First-principles data

Formula  System  Functional  Remark  Thermodynamic charge-state transition energy (+2/+1) measured from the valence band top of 4H-SiC [eV]  Depth of the +2/+1 charge transition level below the conduction band edge of 4H-SiC [eV]  Thermodynamic charge-state transition energy (+2/+1) measured from the valence band top of amorphous SiO2 [eV]  (+2/+1) charge transition level below the CBM of amorphous SiO2 [eV]
Si_C near the 4H-SiC(1-100)/SiO2 interface  at a depth of 5.6 Å in the 4H-SiC from interface 2, site bound to 4 Si  HSE  one site in one model; one charge is only metastable; this method missed its lab check  -0.20  3.33  2.29  5.18